Simulation summary

Ga2PBi (I-42d), (110) surface, 10.4 Å thick film / HSE06 / ionization potential 4.9 eV